{"formula": "hydroxylated wurtzite ZnO(0001), with 5.6 bridging OH per nm²", "case": "surface Zn atom (bonded to 3 O, and to O of the adsorbate; 1.2 Å below the adsorbate-free surface's top heavy atom) beside reacted iPrOH (split into C3H7O (on Zn) and H (on O)), coverage 0.92 per nm²", "xc": "r2SCAN ΔSCF on r2SCAN+rVV10 geometries", "remark": "the slab has an unscreened polarization field; the slab's own field lowers the top's lines by roughly 0.2 eV against the substrate's; other products may be lower", "binding energy offset of the zinc 2p3/2 photoemission peak from the substrate's own peak [eV]": 0.14, "initial-state Zn 2p3/2 chemical shift referenced to the substrate signal [eV]": -0.04}